DFT results

1. iridium (No. 225), freestanding 1.11-nm-thick (111)-oriented thin film, 5 atomic planes, ordered array of 7.8 N adatoms per nm² on the upper surface: PBEsol on rescaled r2SCAN geometries DOS at EF per conductor atom 1.13 states/(eV atom)
2. tantalum phosphide (No. 109), freestanding 0.43-nm-thick (112)-oriented thin film, thickness: 4 atomic layers, surfaces: nonequivalent, top termination: Ta: r2SCAN broadened density of states at the Fermi level (EF in the band gap) 0.0405 states/(eV atom)
3. Mo (Im-3m), free-standing 4.01 nm thick (110) film, 18 atomic layers: r2SCAN N(EF) 0.602 states/(eV atom)
4. purple plague (No. 225), site-exchange disorder, degree of long-range order η = 0.74, 1 for perfect order, 0 for a random alloy: PBEsol N(EF) 0.30 states/(eV atom), energy per atom relative to the perfect crystal 0.137 eV/atom
5. cobalt disilicide (No. 225), freestanding 3.07-nm-thick (111)-oriented thin film, 30-atomic-layer slab, Si-terminated on both sides, unrelaxed spacing of 0.77 Å to the subsurface Co layer, ordered N adlayer of 8.2 atoms/nm² on the top surface: RPBE on rescaled r2SCAN geometries DOS at EF per conductor atom 0.402 states/(eV atom)
6. zirconium trialuminide (No. 139), random vacancies on the Zr sublattice, tetragonal D0_23, overall defect site fraction 5.8/100, or 23% on the zirconium sublattice: r2SCAN on PBEsol geometries N(EF) 0.31 states/(eV atom)
7. RuSi (Pm-3m), free-standing 0.82 nm thick (110) film, 4 atomic layers: PBEsol on rescaled r2SCAN geometries N(EF) 0.376 states/(eV atom)
8. AlMo₃ (No. 223), random distribution of Al on the Mo sublattice, 4% of Mo sites, equivalent to 3.1 per 100 total lattice sites: r2SCAN on PBEsol geometries N(EF) 0.42 states/(eV atom)
9. amorphous-phase Ru₈₀Al₂₀, melt-and-quench method: r2SCAN on PBEsol geometries (remark: one sample is partly crystalline; a learned potential made the glass) electronic density of states at the Fermi energy 0.84 states/(eV atom)
10. tungsten carbide (No. 187), random distribution of O on the C sublattice, 6% of C sites, equivalent to 2.9 per 100 total lattice sites: r2SCAN on PBEsol geometries N(EF) 0.082 states/(eV atom)
11. titanium carbide (No. 225), random vacancies on the Ti sublattice, 12% of Ti sites, equivalent to 5.8 per 100 total lattice sites: PBEsol (remark: many defects may have changed form on relaxing; some light atoms bonded to each other) N(EF) 0.29 states/(eV atom)
12. niobium arsenide (No. 109), isolated [110] nanowire with a diameter of 1.29 nm, made, modeled as a periodic Nb₁₈As₁₈ cell of 36 atoms: PBEsol on rescaled r2SCAN geometries (remark: partly reconstructed from the ideal cut) N(EF) 0.501 states/(eV atom)